Simulation summary

Ru [P6₃/mmc, no. 194], arsenic on a ruthenium site at an I2-type (0001) stacking fault / PBEsol on r2SCAN geometries (remark: not checked against measurements) / segregation energy at the site closest to the fault plane (negative = bound): -0.570 eV
single layer of Ga₂Se₃ adopting an α-In₂Se₃-type lattice, at -1% biaxial strain, in a form with sixfold metals and the middle anion moved along a lattice vector, on the polar form's lattice / LDA (remark: not checked against measurements; the gap closes away from the polar form, so it's sensitive to the k-mesh) / total energy minus that of the polar structure: 99.81 meV per 5-atom cell
the Σ5 (310)[001] symmetric tilt grain boundary in fcc Cu, pulled along its normal at 0 K with the lateral lattice held, 40-site bicrystal 3.6 Å across at its narrowest with boundaries 12 Å apart, 450 eV cutoff, strain counted from the clean bicrystal's length / r2SCAN / distance between the Cu-Cu neighbours that the load stretches most (at the highest stress): 4.15 Å / radius of the largest void, to the nearest nucleus (at the highest stress): 2.2 Å / largest lateral slip between neighbouring atoms (at the highest stress): 0.2 Å
one Sc atom on free-standing monolayer GaS with one S vacancy in the upper face / HSE06+rVV10 on r2SCAN+rVV10 geometries (remark: not checked against measurements; leaving the opening costs more) / through-sheet diffusion barrier from the deepest site: 2.66 eV
the reaction Zn(hfac)* → Zn* + hfac* on Rh(111), hfac: hexafluoroacetylacetonate / optB88-vdW//rev-vdW-DF2 (remark: the same calculation in rev-vdW-DF2 missed its lab check) / activation barrier relative to the adsorbed reactant: 0.21 eV
reaction MoF₆* + Al* → MoF₅* + AlF* on the Mo(111) surface / harmonic transition-state theory on RPBE//rev-vdW-DF2 (remark: further bonds break past the saddle) / log₁₀(k1/s⁻¹), forward step, per site with θ = 1 for each adsorbed reactant, T = 200 °C: 1.0 / log₁₀(k1/s⁻¹), forward step, per site with θ = 1 for each adsorbed reactant, T = 300 °C: 2.8 / log₁₀(k1/s⁻¹), forward step, per site with θ = 1 for each adsorbed reactant, T = 400 °C: 4.1 / lg(k_rev/s⁻¹) at 300 °C, site-normalised, unit coverages: -10.3
third transition state in the aqueous cleavage of the Si-N bond of Si(NH2)3-NHBH2 (a cluster model of SiBN) by water, 3 further explicit waters, in pure water, associative path; at this point: Si-N breaks and H transfer / B3LYP-D4/C-PCM / Si–N(leaving group) distance: 2.672 Å / imaginary frequency magnitude: 201 cm^-1
SiCl(ads) + H(ads) → HCl(ads) + Si(ads) on Si-terminated NiSi₂(111) / optB88-vdW//rev-vdW-DF2 (remark: the same calculation in rev-vdW-DF2 missed its lab check) / Ea relative to separately adsorbed reactants: 1.23 eV
Ir(acac)(CO)2 adsorbed on Ir(111) precovered with 2.5 acac per nm², 1.61 nm² cell, acac: acetylacetonate / optB88-vdW//rev-vdW-DF2 (remark: the same calculation in rev-vdW-DF2 missed its lab check on clean surfaces) / adsorption energy E_ads (negative = bound): -1.68 eV / adsorption energy difference from the bare surface (positive if weaker): 1.31 eV
Ta-doped 2H-MoTe₂ (P63/mmc) with 3.12% of Mo sites substituted (4.1×10²⁰ cm⁻³), neutral dopants periodically arranged in the layered bulk, cell fixed to the undoped r2SCAN+rVV10 one, spin-orbit interaction omitted / TASK on r2SCAN+rVV10 geometries (remark: not checked against measurements) / unfolded spectral weight at the Fermi wave vector kF: 69 % / contribution of tantalum orbitals to the band on the Fermi surface (FS): 5.1 % / fraction of the band on the replaced host atom prior to doping, at the Fermi surface: 2.4 %
(0001) surface of fluorinated α-Al₂O₃, 15.3 F atoms/nm², reaction Al(OH)* + F* + H2O(g) → Al(OH)2* + HF(g) at a top Al atom (originally bonded to 3 O and 3 F), 1.37 nm² surface cell / rev-vdW-DF2//r2SCAN+rVV10 (remark: not checked against measurements) / reaction energy of the ligand's uptake: 0.29 eV
bare amorphous InGaZnO4, surface O atom (bonded to Ga and In, and to Al of the adsorbate; 0.3 Å below the adsorbate-free surface's top heavy atom) beside intact adsorbed AlCl3, coverage 0.86 per nm² / r2SCAN on r2SCAN+rVV10 geometries (remark: one small patch, and a learned potential made the glass) / Bader atomic charge q(O) in the electronic ground state: -1.38 e / final-state Bader charge of O, including the core-hole charge: -0.83 e
single He atom on a pristine freestanding 1H-MoS₂ monolayer / RPBE-D3(0) on r2SCAN+rVV10 geometries (remark: r2SCAN+rVV10 missed its lab check on the few such cases measured) / energy of the physisorbed state relative to the separated adsorbate and surface: -0.022 eV
isolated system of one neutral phosphorus atom and one neutral manganese atom, lowest electronic state found, relative to the separated-atom limit / scalar-relativistic LDA (remark: not checked against measurements) / pair interaction energy at an interatomic distance of 0.2 Å: 7212.7 eV / pair interaction energy at an interatomic distance of 0.25 Å: 4613.4 eV / pair interaction energy at an interatomic distance of 0.3 Å: 3025.4 eV / pair interaction energy at an interatomic distance of 0.35 Å: 2047.2 eV / pair interaction energy at an interatomic distance of 0.4 Å: 1436.2 eV / pair interaction energy at an interatomic distance of 0.45 Å: 1036.7 eV
zinc-blende SiC, Cl substituting for C, defects of charge +1 at 1 × 10²⁰ cm⁻³, no scattering by free electrons or holes / HSE06 (partly with r2SCAN force constants) + T-matrix and Boltzmann transport (remark: the same calculation in r2SCAN missed its lab check on dopants that give free carriers; the defect's scattering is probably a little low; may not be converged in the phonon mesh; from a small supercell, whose images affect the defect strongly) / κL (300 K, boundary MFP 20 nm): 29.4 W m-1 K-1 / κL (300 K, boundary MFP 100 nm): 62.3 W m-1 K-1 / κL (300 K, boundary MFP 1000 nm): 108 W m-1 K-1
methylated amorphous SiO2 (a model of SiOCH), with 2.8 Si-CH3 and 1.4 OH per nm², tricarbonyl(trimethylenemethane)ruthenium adsorbed on a full inhibitor layer of 1,3-dimethylimidazol-2-ylidene (bound by IMe + H* → C5H9N2*; 0.7 per nm²), 1.45 nm² cell / rev-vdW-DF2//r2SCAN+rVV10 (remark: not checked against measurements; one patch of a glass that a learned potential made; the slab may have a lower form) / molecular ΔE_ads (negative for binding): -0.47 eV